According to DFT (PBEsol), Zr3Sn (space group Fm-3m, no. 225) (+4.5% uniaxial strain along [111], other dimensions held) (remark: without LO-TO splitting) has an ω_max(Γ) of 180 cm^-1. At the DFT (PBE) level, ordered Zr0.5Hf0.5Si (space group Pmmn, no. 59) (on the lattice of ZrTiSi2) shows a density of states within about 0.2 eV of the Fermi energy of 0.400 states/eV per atom. At the PBE+U level, KCrO2F (space group P21/m) shows a theoretical lowest unoccupied minus highest occupied band energy on the Brillouin-zone sampling grid (can exceed the band gap, 0 if smaller than 0.1 eV) of 1.96 eV. According to DFT (PBEsol), ordered Hf0.5Ti0.5N (space group P4/mmm, no. 123) has a lattice constant a of 3.096 angstrom, a cell parameter along the c axis of 4.361 angstrom, a density of 10.11 g cm⁻³, a ⟨d_NN⟩ of 2.181 angstrom, a d_min(Hf–first shell) of 2.181 angstrom and a d_max from Hf to its first coordination shell of 2.189 angstrom.